Simulation summary

C at the Σ11 (332)[1-10] symmetric tilt grain boundary in bcc Mo, interstitial, 4.3 solute atoms per nm² by r2SCAN -> shortest C-Mo distance 2.09 Å, Bader charge of the C solute -1.53 e, expansion normal to the boundary, relative to the clean one 0.17 Å